Computed values

We ran r²SCAN molecular dynamics on one impact of a neutral 25 eV Ar atom on bare Si(111), with adatoms and rest atoms (2×2) (perpendicular incidence, path 1.28 Å from one Si lying 1.3 Å below the top and 1.35 Å from a second Si lying 1.8 Å below the top, slab temperature 0 K) (remark: one trajectory, not a mean) and found that its maximum depth d_max of Ar below the topmost host atom (negative above it) is 3.28 Å, its nearest approach of the impinging particle to any silicon atom is 1.75 Å and its highest recoil energy among the slab's silicon atoms is 4.23 eV.

We ran r²SCAN molecular dynamics on one impact of a neutral 15 eV Ar atom on self-standing graphene sheet (normal incidence, impact parameters 1.10 Å and 1.11 Å to two topmost C atoms, T = 0 K) (remark: one trajectory, not a mean) and found that its maximum depth d_max of Ar below the topmost host atom (negative above it) is -1.20 Å, its nearest approach of the impinging particle to any carbon atom is 2.00 Å and its highest recoil energy among the slab's carbon atoms is 1.60 eV.

When one impact of a neutral 15 eV Ar atom on clean (100) surface of germanium with buckled dimers in a p(2×2) arrangement (perpendicular incidence, path 1.00 Å from one Ge lying 1.6 Å below the top and 1.57 Å from a second Ge lying 3.0 Å below the top, slab temperature 0 K) is calculated with r²SCAN molecular dynamics (remark: one trajectory, not a mean), the maximum depth d_max of Ar below the topmost host atom (negative above it) is 0.99 Å, the nearest approach of the impinging particle to any germanium atom is 1.87 Å and the highest recoil energy among the slab's germanium atoms is 3.24 eV.